First-principles data

- BaSn3O4 (P-62c): DD-RSH-CAM with spin-orbit coupling computed E_g^dir − E_g (DD-RSH-CAM) 0.00 eV
- Ba2InNbO6 (Fm-3m): r²SCANh static k value 27.9 [experimental value: Ba(In0.5Nb0.5)O3 (alloy): static permittivity 39 (ceramic, microwave frequency)]